According to r2SCAN meta-GGA, Li4FeN2 in P-1 has an average self-force constant of Li of 70 N/m, an average self-force constant of Fe of 285 N/m and an average self-force constant of N of 198 N/m.

According to r2SCAN+U, La2NiPtO6 in P21/c has an average self-force constant of La of 180 N/m, an average self-force constant of Ni of 187 N/m, an average self-force constant of Pt of 634 N/m and an average self-force constant of O of 175 N/m.

According to r2SCAN meta-GGA, chalcopyrite MgSiN2 has an average self-force constant of Mg of 181 N/m, an average self-force constant of Si of 553 N/m and an average self-force constant of N of 368 N/m.

According to r2SCAN+rVV10, SrBi2SnS6 in R3 has an average self-force constant of Sr of 86 N/m, an average self-force constant of Bi of 93 N/m, an average self-force constant of Sn of 150 N/m and an average self-force constant of S of 90 N/m.

According to r2SCAN+rVV10, Sr5Te4Se in I4/mmm has an average self-force constant of Sr of 66 N/m, an average self-force constant of Te of 72 N/m and an average self-force constant of Se of 52 N/m.

According to r2SCAN+U+rVV10, CsTi2Cl7 in P2/c has an average self-force constant of Cs of 25 N/m, an average self-force constant of Ti of 186 N/m and an average self-force constant of Cl of 82 N/m.

At the r2SCAN meta-GGA level, La2H4S in R-3m shows an average self-force constant of La of 164 N/m, an average self-force constant of H of 49 N/m and an average self-force constant of S of 93 N/m.

According to r2SCAN meta-GGA, AgHg2PO4 in Pbam has an average self-force constant of Ag of 69 N/m, an average self-force constant of Hg of 132 N/m, an average self-force constant of P of 908 N/m and an average self-force constant of O of 301 N/m.

At the r2SCAN meta-GGA level, NaHg2O2I in P6_222 shows an average self-force constant of Na of 35 N/m, an average self-force constant of Hg of 206 N/m, an average self-force constant of O of 179 N/m and an average self-force constant of I of 36 N/m.

At the r2SCAN meta-GGA level, Cu2GaAlSe4 in I-4 shows an average self-force constant of Cu of 63 N/m, an average self-force constant of Ga of 151 N/m, an average self-force constant of Al of 166 N/m and an average self-force constant of Se of 149 N/m.

At the r2SCAN+rVV10 level, YInTeSe in R3m shows an average self-force constant of Y of 104 N/m, an average self-force constant of In of 24 N/m, an average self-force constant of Te of 75 N/m and an average self-force constant of Se of 78 N/m.

According to r2SCAN+rVV10, 3R-WS2 has an average self-force constant of W of 447 N/m and an average self-force constant of S of 229 N/m.

At the r2SCAN meta-GGA level, SrAg6O4 in Pnna shows an average self-force constant of Ag of 116 N/m, an average self-force constant of Sr of 107 N/m and an average self-force constant of O of 143 N/m.

According to r2SCAN+U, jarosite-type RbFe3(SeO4)2(OH)6 has an average self-force constant of Rb of 60 N/m, an average self-force constant of Fe of 261 N/m, an average self-force constant of H of 266 N/m, an average self-force constant of Se of 927 N/m and an average self-force constant of O of 316 N/m.

At the r2SCAN meta-GGA level, Ba3LaInO6 in R-3c shows an average self-force constant of Ba of 96 N/m, an average self-force constant of La of 214 N/m, an average self-force constant of In of 248 N/m and an average self-force constant of O of 102 N/m.

At the r2SCAN meta-GGA level, CaBi2O4 in C2/m shows an average self-force constant of Ca of 133 N/m, an average self-force constant of Bi of 222 N/m and an average self-force constant of O of 135 N/m.

According to r2SCAN+rVV10, BiSiTe3 in P-31m has an average self-force constant of Bi of 76 N/m, an average self-force constant of Si of 198 N/m and an average self-force constant of Te of 89 N/m.

At the r2SCAN meta-GGA level, Li2ZnGeO4 in Pmn21 shows an average self-force constant of Li of 82 N/m, an average self-force constant of Zn of 182 N/m, an average self-force constant of Ge of 590 N/m and an average self-force constant of O of 245 N/m.

According to r2SCAN+rVV10, Ca2InAlSe5 in Cmc2_1 has an average self-force constant of Ca of 55 N/m, an average self-force constant of In of 107 N/m, an average self-force constant of Al of 178 N/m and an average self-force constant of Se of 103 N/m.

At the r2SCAN+rVV10 level, Ba4Te3Se in Pmmm shows an average self-force constant of Ba of 61 N/m, an average self-force constant of Te of 60 N/m and an average self-force constant of Se of 44 N/m.

At the r2SCAN meta-GGA level, LaCoGe in P4/nmm shows an average self-force constant of La of 101 N/m, an average self-force constant of Co of 101 N/m and an average self-force constant of Ge of 121 N/m.

According to r2SCAN meta-GGA, MnFeB2 in Amm2 has an average self-force constant of Mn of 253 N/m, an average self-force constant of Fe of 228 N/m and an average self-force constant of B of 230 N/m.

According to r2SCAN meta-GGA, olivine-type MgAl2S4 has an average self-force constant of Mg of 78 N/m, an average self-force constant of Al of 178 N/m and an average self-force constant of S of 152 N/m.

According to r2SCAN meta-GGA, EuIr4In2Ge4 in I-42m has an average self-force constant of Eu of 69 N/m, an average self-force constant of Ir of 228 N/m, an average self-force constant of In of 124 N/m and an average self-force constant of Ge of 184 N/m.